compound  system  method  remark  Δns in the atomic sphere relative to the same atom without the defect
amorphous mixed oxide of indium, gallium and zinc in the atomic proportions 1:3:6  Zn atom (with a share of the trapped electrons; neighbours O at 1.97, 2.06 and 2.17 Å; nearest metal Zn at 2.51 Å; 3.75 Å from the defect) at interstitial H (charge -1; as a hydroxyl; nearest metals Zn at 2.3 Å, Zn at 2.3 Å, Zn at 2.6 Å, Zn at 2.7 Å and In at 2.8 Å)  r2SCAN  a learned potential made the glass; metals trap two of the electrons, and in HSE06 such forms are almost never as stable as charge +1  0.11
amorphous mixed oxide of indium, gallium and zinc in the atomic proportions 2:1:3  In atom (with a share of the trapped electrons; neighbours O at 2.15, 2.22, 2.23 and 2.39 Å; nearest metal Zn at 2.69 Å; 3.71 Å from the defect) at an O vacancy (charge 0; the missing O was bonded to 3 In and 1 Zn; nearest metals In at 2.2 Å, In at 2.3 Å, Zn at 2.4 Å, Zn at 3.2 Å and Zn at 3.2 Å)  r2SCAN  a learned potential made the glass; it may ionize in a larger cell; includes a lasting rearrangement of the glass  0.18
amorphous In-Ga oxide (In:Ga = 2:1)  Ga atom (with a share of the trapped electrons; neighbours O at 1.87, 1.91 and 1.93 Å; nearest metal In at 2.93 Å; 1.49 Å from the defect) at an O vacancy (charge 0; the missing O was bonded to 1 In and 2 Ga; nearest metals Ga at 1.5 Å, In at 2.1 Å, Ga at 2.1 Å, In at 3.0 Å and In at 3.5 Å)  r2SCAN  a learned potential made the glass  0.10
amorphous In-Ga-Zn oxide (In:Ga:Zn = 2:3:1)  Zn atom (with a share of the trapped electrons; neighbours O at 1.90, 1.96 and 2.08 Å; nearest metal Zn at 2.62 Å; 3.04 Å from the defect) at interstitial H (charge -1; as a hydroxyl; nearest metals Ga at 2.3 Å, In at 2.8 Å, In at 2.8 Å, In at 2.9 Å and Ga at 2.9 Å)  r2SCAN  a learned potential made the glass; metals trap two of the electrons, and in HSE06 such forms are almost never as stable as charge +1; includes a lasting rearrangement of the glass  0.06